When alpha-cristobalite silica is calculated with PBE+D3(BJ) (remark: doubtful: it includes the strain energy of another functional's geometry), the relative total energy (C2221 phase taken as zero) is -10.85 meV atom⁻¹.